| compound | space group | system | functional | remark | result |
|---|---|---|---|---|---|
| ZnSiN2 | R3m, rhombohedral | Ga_Si center, 1-in-7 replacement | HSE06 | doubtful | net μ_spin per cell 0.000 μ_B; maximum local spin moment 0.000 μ_B |
| PtSeTe | P3m1, trigonal | - | PET-OMat-S (machine-learned potential) | - | average volume per atom 23.6 Å³ per atom |
| MnCo3Pt2Ni2 | C2/m | - | GGA-PBEsol | - | mean separation ⟨d⟩ between cobalt and its 12 closest neighbors 2.570 Å; mean separation ⟨d⟩ between manganese and its 12 closest neighbors 2.570 Å |
| B2 CoAl | Pm-3m | (110) surface, 10.1 Å film | GGA-PBE | - | surface formation energy 2.14 J m-2 |
| Zr6CN5 (100) surface | C2/m, monoclinic | 14.7 Å thick film | GGA-PBE | - | mean NN distance 2.248 Å; film thickness measured between the outermost atomic centers 12.88 Å; minimum nearest-neighbour distance 2.175 Å |
| FeCoO4 | P2/m, monoclinic | freestanding sheet, 2 layers thick | r2SCAN+rVV10 | - | DOS within ~0.2 eV of E_F 0.262 states/eV per atom; electron spin polarization in an energy window around E_F -98.23 %; maximum local spin moment 2.220 μ_B |
| Na3Ag2Cl5 (100) surface | C2/m, monoclinic | 22.9 Å thick film | GGA-PBE | - | surface formation energy 0.37 J m-2 |
| WMo2Si6 | C222, orthorhombic | neutral Mo_W center, supercell of 36 atoms | GGA-PBE | - | calculated energy gap between occupied and unoccupied states 0.023 eV |